First-principles data

At the PBEsol level, Zn2HfSiO6 (space group R3) shows a volume of 10 Å³/atom.
According to PBE, orthorhombic InAl3P2As2 (space group Pmm2, #25) (+0.8% uniaxial strain along [100]) has a volume of 24 Å³/atom.